Computed values

r2SCAN+U+rVV10 run on NaTlMn₂I₈ (No. 147) finished: cell volume per atom = 39.3 Å³ per atom
DFT-r2SCAN run on Mg2Ga3Al3 (Pmmm) finished: C11 = 114 GPa, C12 = 45.7 GPa, C13 = 43.6 GPa, C22 = 107 GPa, C23 = 48.5 GPa, C33 = 85.0 GPa